First-principles data

amorphous Si3N4 with 4.3×10¹⁴ cm⁻² NH2 and 4.3×10¹⁴ cm⁻² NH, reaction [C2H3O2]* + HfCp2Cl2 → Cl* + [C2H3O2]Hf(C5H5)2Cl (HfCp2Cl2 = dichlorobis(cyclopentadienyl)hafnium) at a full inhibitor layer of acetic acid (bound by AcOH + NH2* → C2H3O2* + NH3; 4.3 per nm²), less one molecule per cell,, at a gas pressure of 10 Pa, in a 1.16 nm² simulation cell
functional: transition-state theory on optB88-vdW//r²SCAN+rVV10
remark: not checked against measurements; its edge-sharing tetrahedra may be unusually reactive; one patch of a glass that a learned potential made; the slab has a lower form; with estimated vibrations
base-10 logarithm of the per-site net rate in s⁻¹ at 150 °C, assuming no competing reactions: -18.5
base-10 logarithm of the per-site net rate in s⁻¹ at 250 °C, assuming no competing reactions: -15.2
base-10 logarithm of the per-site net rate in s⁻¹ at 350 °C, assuming no competing reactions: -13.1

clean Ru(0001) surface, reaction [C4H11O3P]* + Ru(PhEt)(Et-chd) → [C4H11O3P]Ru(PhEt)* + Et-chd (Ru(PhEt)(Et-chd) = (1-ethyl-1,4-cyclohexadiene)(ethylbenzene)ruthenium) at a full inhibitor layer of butylphosphonic acid (bound by BuPO3H2 → PC4H10O3* + ½ H2; 5.7 per nm²), less one molecule per cell,, at a gas pressure of 10 Pa, in a 1.57 nm² simulation cell
functional: transition-state theory on r²SCAN+rVV10
remark: not checked against measurements; from a constrained structure, not a true saddle; the final products' energy is unknown; the reference layer relaxed to a lower form; with estimated vibrations
base-10 logarithm of the per-site net rate in s⁻¹ at 150 °C, assuming no competing reactions: -50.0
base-10 logarithm of the per-site net rate in s⁻¹ at 250 °C, assuming no competing reactions: -40.5
base-10 logarithm of the per-site net rate in s⁻¹ at 350 °C, assuming no competing reactions: -34.0